Calculated properties

| Crystal | Case | Functional | Remark | Calculated gap between the filled and empty levels at Γ (in a periodic sheet of 94 atoms) [eV] |
|---|---|---|---|---|
| one H2O molecule on free-standing monolayer h-BN with a ten-atom hole (two fused rings) whose 8 rim atoms each carry one H | the relaxed defect's two sides differ, and one is called the upper, in its physisorption well on the upper side | HSE06-D3(BJ) on r2SCAN+rVV10 geometries | the molecule can also react with the sheet | 5.44 |